DFT results

rhombohedral MgNi4O8 [R-3m], temperature: 300, mass of: O, mass: 32.0; Boltzmann equation in r2SCAN+U, with O's mass set to 32; mean width of the phonons, as a share of their frequency, at 300 K by the Boltzmann equation in r2SCAN+U, with one element's mass changed: 0.61 %; share of the lattice thermal conductivity that is tunnelling between modes at 300 K by the Boltzmann equation in r2SCAN+U, with one element's mass changed: 1.11 %; share of the heat-carrying phonons' scattering that is by four-phonon collisions at 300 K by the Boltzmann equation in r2SCAN+U, with one element's mass changed: 2.7 %; free path beyond which half of the heat is carried at 300 K by the Boltzmann equation in r2SCAN+U, with one element's mass changed: 57.5 nm